Within hybrid DFT (HSE06), the point defect Ir_Si in α-quartz silicon dioxide in No. 154 (charge -2, spin 1/2, about C1 symmetry, nucleus: O with 1 Si at 1.58 Å and 1 Ir at 1.98 Å, 1.98 Å from the atom with the most spin) is found to have an a_iso(¹⁷O) of -7.02 MHz, a ¹⁷O anisotropic hfi parameter (A∥ − a)/2 of -15.4 MHz, a quadrupolar coupling constant χ of oxygen-17 of -4.18 MHz, a η of 0.77, a local spin population from Voronoi analysis of 0.087 electrons and a l = 0 projected spin population in the atom's PAW sphere of 0.001 electrons.

Within DD-PBE0 on HSE06 geometries, the (Ca_Y + Zr_Y) complex in cubic yttria (charge -1, spin 1/2, on the Y site with 6 O at a mean 2.28 Å and the Y site with 6 O at a mean 2.28 Å, about C1 symmetry, nucleus: O with 1 Zr at 2.17 Å, 2 Y at 2.26 to 2.35 Å and 1 Ca at 2.44 Å, 2.17 Å from the atom with the most spin) is found to have an a_iso(¹⁷O) of -14.2 MHz, a ¹⁷O anisotropic hfi parameter (A∥ − a)/2 of -1.79 MHz, a quadrupolar coupling constant χ of oxygen-17 of -1.42 MHz and a local spin population from Voronoi analysis of 0.014 electrons.

Within r²SCAN on HSE06 geometries, the (La_Zr + H_i) complex in baddeleyite (zirconium dioxide) (charge +1, spin 1/2, about C1 symmetry, nucleus: O with 3 Zr at 2.15 to 2.25 Å and 1 La at 2.41 Å, 4.48 Å from the atom with the most spin) (remark: a lower, rearranged state exists; in a test radical the isotropic part was over 25% off the all-electron value) is found to have an a_iso(¹⁷O) of -4.30 MHz and a ¹⁷O anisotropic hfi parameter (A∥ − a)/2 of -3.10 MHz.

Within r²SCAN on HSE06 geometries, Fe on Hf's site in HfSiO4 in I41/amd (charge +1, spin 7/2, about C1 symmetry, nucleus: O with 1 Si at 1.63 Å, 1 Fe at 1.98 Å and 1 Hf at 2.26 Å, 1.98 Å from the atom with the most spin) (remark: in a test radical the isotropic part was over 25% off the all-electron value) is found to have an a_iso(¹⁷O) of -13.6 MHz and a ¹⁷O anisotropic hfi parameter (A∥ − a)/2 of -1.48 MHz.

Within PBEsol on HSE06 geometries, the (Ga_Mg + Ti_Mg) complex in MgO (magnesia) (charge 0, spin 1/2, about C2v symmetry, nucleus: O with 5 Mg at 2.10 to 2.14 Å and 1 Ti at 2.11 Å, 2.11 Å from the atom with the most spin, mean of 2 alike) (remark: this charge is never the stable one) is found to have an a_iso(¹⁷O) of 1.40 MHz, a ¹⁷O anisotropic hfi parameter (A∥ − a)/2 of -4.88 MHz, a quadrupolar coupling constant χ of oxygen-17 of 1.13 MHz and a local spin population from Voronoi analysis of 0.035 electrons.

The point defect Ca_Al in corundum (aluminum oxide) (charge 0, spin 1/2, about C1 symmetry, nucleus: O with 3 Al at 1.86 to 1.96 Å, 1 O at 2.12 Å and 1 Ca at 2.15 Å, with the most spin) was studied in PBEsol on HSE06 geometries, where its a_iso(¹⁷O) equals -43.8 MHz, its ¹⁷O anisotropic hfi parameter (A∥ − a)/2 equals -61.1 MHz, its quadrupolar coupling constant χ of oxygen-17 equals -5.00 MHz and its local spin population from Voronoi analysis equals 0.378 electrons.

Within r²SCAN on HSE06 geometries, the point defect Sr_Ga in β-gallium(III) oxide in No. 12 (charge +1, spin 1, on the Ga site with 6 O at a mean 2.00 Å, about Cs symmetry, nucleus: O with 3 Ga at 1.87 to 2.08 Å, 2.36 Å from the atom with the most spin, mean of 2 alike) (remark: a lower, rearranged state exists; in a test radical the isotropic part was over 25% off the all-electron value) is found to have an a_iso(¹⁷O) of -40.2 MHz and a ¹⁷O anisotropic hfi parameter (A∥ − a)/2 of -27.9 MHz.

Within PBEsol on HSE06 geometries, Ag on Ti's site in tetragonal SrTiO3 in I4/mcm (charge -2, spin 1/2, about Ci symmetry, nucleus: O with 1 Ti at 1.84 Å, 1 Ag at 2.07 Å and 4 Sr at 2.61 to 2.94 Å, 2.07 Å from the atom with the most spin, mean of 2 alike) (remark: some of the distortion may be the host's own) is found to have an a_iso(¹⁷O) of -62.6 MHz, a ¹⁷O anisotropic hfi parameter (A∥ − a)/2 of -19.7 MHz, a quadrupolar coupling constant χ of oxygen-17 of -3.27 MHz and a local spin population from Voronoi analysis of 0.126 electrons.

Within PBEsol on HSE06 geometries, Ca on Hf's site next to N on O's site in monoclinic HfO2 in P21/c (charge +1, spin 1, on the O site with 3 Hf at a mean 2.08 Å, about C1 symmetry, nucleus: O with 3 Hf at 2.07 to 2.12 Å, 2.55 Å from the atom with the most spin) is found to have an a_iso(¹⁷O) of -7.79 MHz, a ¹⁷O anisotropic hfi parameter (A∥ − a)/2 of -6.28 MHz, a quadrupolar coupling constant χ of oxygen-17 of -0.86 MHz and a local spin population from Voronoi analysis of 0.078 electrons.

The point defect Cr_Ti in rutile (titania) (charge -1, spin 3/2, about D2h symmetry, nucleus: O with 2 Ti at 1.91 Å and 1 Cr at 1.99 Å, 1.99 Å from the atom with the most spin, mean of 2 alike) was studied in hybrid DFT (HSE06), where its a_iso(¹⁷O) equals 4.09 MHz, its ¹⁷O anisotropic hfi parameter (A∥ − a)/2 equals 0.42 MHz, its quadrupolar coupling constant χ of oxygen-17 equals -2.19 MHz, its η equals 0.74, its local spin population from Voronoi analysis equals 0.011 electrons and its l = 0 projected spin population in the atom's PAW sphere equals -0.002 electrons.

The (F_O + Ga_Sn) complex in cassiterite (stannic oxide) (charge +1, spin 1/2, about Cs symmetry, nucleus: O with 1 Ga at 2.18 Å and 2 Sn at 2.20 to 2.21 Å, with the most spin) was studied in hybrid DFT (HSE06), where its a_iso(¹⁷O) equals -53.3 MHz, its ¹⁷O anisotropic hfi parameter (A∥ − a)/2 equals -132 MHz, its quadrupolar coupling constant χ of oxygen-17 equals -13.3 MHz, its η equals 0.18, its local spin population from Voronoi analysis equals 0.903 electrons and its l = 0 projected spin population in the atom's PAW sphere equals 0.013 electrons.

Within r²SCAN on HSE06 geometries, Ga on Hf's site next to N on O's site in HfZrO4 in Pc (polar orthorhombic phase, Hf and Zr in alternate (001) planes, charge +3, spin 1/2, on the O site with 1 Hf and 2 Zr at a mean 2.11 Å, about C1 symmetry, nucleus: O with 2 Zr at 2.05 to 2.17 Å and 1 Hf at 2.12 Å, 3.92 Å from the atom with the most spin) (remark: in a test radical the isotropic part was over 25% off the all-electron value) is found to have an a_iso(¹⁷O) of -2.32 MHz and a ¹⁷O anisotropic hfi parameter (A∥ − a)/2 of -1.13 MHz.

Within PBEsol on HSE06 geometries, the (N_O + N_O) complex in hexagonal lanthana (charge +1, spin 1/2, on the O site with 6 La at a mean 2.73 Å and the O site with 4 La at a mean 2.39 Å, about Cs symmetry, nucleus: O with 4 La at 2.36 to 2.46 Å, 4.8 Å from the atom with the most spin) (remark: this charge is never the stable one) is found to have an a_iso(¹⁷O) of -2.98 MHz, a ¹⁷O anisotropic hfi parameter (A∥ − a)/2 of -0.94 MHz, a quadrupolar coupling constant χ of oxygen-17 of -0.54 MHz and a local spin population from Voronoi analysis of 0.006 electrons.

The point defect Ru_Ge in rutile germania in No. 136 (charge 0, spin 1, about D2h symmetry, nucleus: O with 3 Ge at 1.87 to 1.92 Å, 3.46 Å from the atom with the most spin, mean of 4 alike) was studied in DD-PBE0 on HSE06 geometries, where its a_iso(¹⁷O) equals -1.34 MHz, its ¹⁷O anisotropic hfi parameter (A∥ − a)/2 equals -0.33 MHz, its quadrupolar coupling constant χ of oxygen-17 equals 7.99 MHz and its local spin population from Voronoi analysis equals 0.002 electrons.

B on N's site next to O on N's site in h-BN in P63/mmc (at the measured lattice, charge 0, spin 1/2, about C1 symmetry, nucleus: O with 3 B at 1.44 to 1.53 Å, part of the defect, 2.62 Å from the atom with the most spin) was studied in hybrid DFT (HSE06), where its a_iso(¹⁷O) equals 0.55 MHz, its ¹⁷O anisotropic hfi parameter (A∥ − a)/2 equals -1.35 MHz, its quadrupolar coupling constant χ of oxygen-17 equals 4.76 MHz, its η equals 0.54, its local spin population from Voronoi analysis equals 0.011 electrons and its p-orbital spin population in the atom's PAW sphere equals 0.004 electrons.

Within DD-PBE0 on HSE06 geometries, the point defect Mn_Zn in ZnO (zinc(II) oxide) (charge 0, spin 5/2, about C3v symmetry, nucleus: O with 4 Zn at 1.97 to 1.99 Å, 3.21 Å from the atom with the most spin) is found to have an a_iso(¹⁷O) of -0.61 MHz, a ¹⁷O anisotropic hfi parameter (A∥ − a)/2 of -0.39 MHz, a quadrupolar coupling constant χ of oxygen-17 of 0.13 MHz and a local spin population from Voronoi analysis of 0.005 electrons.

Within r²SCAN on HSE06 geometries, P on Si's site in ZrSiO4 in I41/amd (charge -2, spin 1/2, about C1 symmetry, nucleus: O with 2 Zr at 1.92 to 2.02 Å, 2.67 Å from the atom with the most spin) (remark: this charge is never the stable one; in a test radical the isotropic part was over 25% off the all-electron value) is found to have an a_iso(¹⁷O) of -28.2 MHz and a ¹⁷O anisotropic hfi parameter (A∥ − a)/2 of -2.21 MHz.